Simulation summary

Formula  Symmetry  Case  Method  Remark  Result
Ba2MgAs2  Cmc21  O on As's site, site 4a at 0 0.17 0.71  r2SCAN+rVV10 with HSE06 band edges  -  number of unpaired electrons per defect of charge +1 0.00; number of unpaired electrons per defect of charge 0 1
Mg2HfO4  C2/m  Al on Hf's site  r2SCAN with HSE06 band edges  further charges may be stable  number of unpaired electrons per defect of charge 0 1; number of unpaired electrons per defect of charge -1 0.00
alpha-Mg3N2  -  vanadium-on-magnesium substitution  r2SCAN with HSE06 band edges  further charges may be stable  number of unpaired electrons per defect of charge +3 0.00; number of unpaired electrons per defect of charge +2 1; number of unpaired electrons per defect of charge +1 2
AlVO4  P-1  interstitial H  r2SCAN with HSE06 band edges  -  number of unpaired electrons per defect of charge +1 0.00; number of unpaired electrons per defect of charge 0 1